First-principles data

Within transition-state theory on rev-vdW-DF2//r2SCAN+rVV10, the reaction O-H* + Hf(MeCp)2Me2 → O-Hf(MeCp)Me2* + MeCpH (Hf(MeCp)2Me2 = dimethylbis(methylcyclopentadienyl)hafnium) on OH-terminated amorphous SiO2 (4.1 OH nm⁻²) (1.45 nm² supercell, gas pressure 10 Pa) (remark: this method missed its lab check on sticking probabilities; one patch of a glass that a learned potential made; the saddle may be that of another motion; the slab has a lower form; with estimated vibrations) is found to have a decadic logarithm of the rate coefficient in s⁻¹ for reaction out of the adsorbed state at 250 °C of -1.2.

The reaction [C2F3O2]* + Ru(EtCp)2 → EtCp* + [C2F3O2]Ru(EtCp) (Ru(EtCp)2 = bis(ethylcyclopentadienyl)ruthenium) at a full inhibitor layer of CF3COOH (bound by CF3COOH + NH2* → C2O2F3* + NH3; 3.4 per nm²) on amorphous Si3N4 with 4.3 NH2 and 4.3 NH per nm² (1.16 nm² cell, gas at 10 Pa) was studied in transition-state theory on rev-vdW-DF2//r2SCAN+rVV10 (remark: not checked against measurements; a structure isn't fully relaxed; from a constrained structure, not a true saddle; its edge-sharing tetrahedra may be unusually reactive; one patch of a glass that a learned potential made; other bonds change too; the slab has a lower form; with estimated vibrations), where its decadic logarithm of the rate coefficient in s⁻¹ for reaction out of the adsorbed state at 250 °C equals -41.3.